DFT results

Q: What does r²SCAN give for Mo2Ti3V4 (C2/m)?
A: The magnetic moment is 0.00 μB/atom.

Q: What does r2SCAN+rVV10 give for O6Pb3Tc (Cmc2_1)?
A: The absolute local spin moment on Tc including SOC is 0.39 Bohr magnetons.

Task: estimate the r2SCAN+rVV10 result for Ba3Sb4O (P21/c).
Answer: bandgap pressure coefficient αP -8.3 meV/GPa, theoretical change in band gap per unit volumetric strain 0.24 eV, theoretical hydrostatic deformation potential of the lowest direct gap (dE/d ln V) 0.77 eV and bulk modulus 29.4 GPa

Q: What does r²SCAN give for AlSnZr2 (P2_1/m)?
A: The EFG Vzz (Al) is -1.19 ×10²¹ V/m², the Al quadrupolar asymmetry parameter ηQ is 0.05, the unsigned quadrupole coupling constant (QCC) of Al is 4.22 MHz, the highest nuclear quadrupole resonance frequency of aluminum is 1.26 MHz, the EFG Vzz (Sn) is -2.59 ×10²¹ V/m² and the Sn quadrupolar asymmetry parameter ηQ is 0.53.